Calculated properties

According to r²SCAN+rVV10, C2 Ca1 in P-3m1 has an elastic shear modulus of 49 GPa and a tensile modulus of 120 GPa. According to r²SCAN, Ge5 La2 Ni3 in Ibam has an elastic shear modulus of 59 GPa and a tensile modulus of 151 GPa. At the r²SCAN+rVV10 level, LaHfTaO6 in Pna21 shows an average volume per atom of 13.3 A^3/atom. At the r²SCAN level, the (001) surface of HfTa2Hg in P4/nmm shows a γ_surf of 0.78 J/m^2. At the r²SCAN+rVV10 level, Hg3 Se1 Te2 in C2 shows a magnetization M of 0.00 Bohr magnetons per atom. At the HSEsol level, Mg3 Te12 Tl1 Zn8 in P1 shows a computed band-gap energy of 0.82 eV. According to HSE, O2 Sr1 Zn1 in Pnma has a HSE06 Fermi surface complexity factor for electrons of 1, a me* (HSE06, lightest direction) of 0.32 m₀, a maximum eigenvalue of the electron effective mass tensor at the HSE06 level of 0.39 m₀, a minimum vertical separation between the two lowest conduction bands near the CBM (HSE06) of 1.37 eV, an assured Fermi surface complexity factor for electrons from HSE06 of 1 and an assured conduction-band density of states effective mass at the HSE06 level of 0.35 m₀. According to r²SCAN, O13 P2 Si4 in P1 has a computed band-gap energy of 6.32 eV. At the r²SCAN level, V6Ni20ZnGa in P21/m shows a largest local moment of 0.38 Bohr magnetons, a net magnetization of 0.00 T and a magnitude of the spin polarisation P at the Fermi energy of 0.00 %. According to r²SCAN, the (111) surface of O5 V2 in P4₂/mbc (remark: on (111), nearest to O) has a dissociative adsorption barrier of gas-phase CH₄ (r2SCAN) of 2.2 eV, an activation barrier Ea for CH₄(ads) dissociation calculated with the r2SCAN functional of 2.28 eV and a r2SCAN TS energy for CH₄ dissociation relative to the gas-phase molecule and clean surface of 2.20 eV. At the r²SCAN level, the (10-11) surface of Ag2 Al7 Ca3 in R-3m shows a γ_surf of 1.00 J/m^2. According to G0W0 from r²SCAN, Mg1 O4 Sc2 in Fd-3m (start: r²SCAN) has a smallest vertical quasi-particle gap at the G₀W₀ level with an r²SCAN reference of 6.81 eV and a r2SCAN-based G0W0 direct–fundamental gap difference of 0.00 eV. According to r²SCAN+rVV10, AgZn2AlTe4 in P-42m has a compression modulus of 52 GPa. At the HSE level, defect chalcopyrite CdAl2S4 in I-4 shows a computed band-gap energy of 4.03 eV. Experimentally, it has a band gap of 4.2 eV (tetragonal, approximate). According to RPBE, the (010) surface of Mg2HfNi in Cmcm (slab: large) has a ΔE_H (RPBE) of -0.26 eV, a RPBE Ead(CO) of -0.45 eV and a RPBE adsorption energy of H relative to that of CO of 0.18 eV. According to r²SCAN, beta-Zn(OH)Cl has a ΔEf of -1.35 eV atom⁻¹. According to r²SCAN, N2 Se2 Ti1 Y2 in I4₁/acd has a computed band-gap energy of 0.89 eV. At the r²SCAN level, the dilute limit of As doping in Fe1 Ni1 Si2 in P2₁ shows a solution energy of As of 1.08 eV, an enthalpy of dissolution per As atom at saturation of 1.21 eV, a lattice volume change per dissolved arsenic atom of 2.9 Å³ and a change in heat of solution ΔH_sol on going from the elemental reference to saturation of 0.13 eV. At the r²SCAN level, Ge1 Rh1 in Pnma shows a D_calc of 9.65 g/cm^3, an energy relative to competing phases of -58 meV/atom, a cohesive energy per atom of 5.22 eV atom⁻¹ and a N(EF) of 0.46 per eV per atom. In experiments on it, the density is 9.7 g/cm³ (calculated from X-ray cell). According to r²SCAN+rVV10, Bi1 Na2 Te2 Y2 in P-3m1 has a ΔEf of -1.14 eV atom⁻¹. At the r²SCAN level, Be4 Ni3 Pt2 in I4/mmm shows an average volume per atom of 10.1 A^3/atom. At the the study of a defect (r²SCAN+rVV10, against HSE06's band edges) level, the Hᵢ defect in Be3 Mg1 Po2 Te2 in P-4m2 shows a defect formation energy (DFE) with EF at the center of the band gap, under defect-favoring growth conditions of 1.08 eV. According to r²SCAN, with the LDA for the positron, YbNi2 in Fd-3m has a defect-free positron lifetime τ_bulk of 119 ps. According to r²SCAN, SrLaHfTaO7 in Imma has a D_calc of 7.53 g/cm^3, an energy relative to competing phases of -12 meV/atom and a cohesive energy per atom of 7.23 eV atom⁻¹.